| Crystal | Case | Functional | Remark | Result |
|---|---|---|---|---|
| clean Si(100)-p(2×2) with buckled dimers | Si atom (in C6H16NSi; bonded to 2 H and N, and to Si of the surface) of reacted SiH3(NiPr2) (split into C6H16NSi (on Si) and H (on Si)), surface coverage 0.85 nm⁻² | r2SCAN ΔSCF on r2SCAN+rVV10 geometries | its lab check passed, but had no case like this; other products may be lower | core-level Si 2p3/2 binding energy (from the vacuum level of the adsorbate-free surface, calibrated to one measured line) 106.08 eV; core-level Si 2p3/2 binding-energy shift (relative to the substrate's own line) 1.83 eV; initial-state part of the Si 2p3/2 shift (relative to the substrate's own line) 1.09 eV; final-state (screening) part of the Si 2p3/2 shift (relative to the substrate's own line) 0.74 eV |
| adsorbate-free (111) surface of CoSi2 with Si/Co/Si as its top three atomic layers | Si atom (in SiH3; bonded to 3 H, and to Co of the surface) of reacted Si2H6 (split into SiH3 (on Co) and SiH3 (on Co and Si)), surface coverage 0.91 nm⁻² | RPBE ΔSCF on r2SCAN+rVV10 geometries | its lab check passed, but had no case like this; other products may be lower | core-level Si 2p3/2 binding energy (from the Fermi level, calibrated to one measured line) 99.33 eV; core-level Si 2p3/2 binding-energy shift (relative to the substrate's own line) -0.17 eV |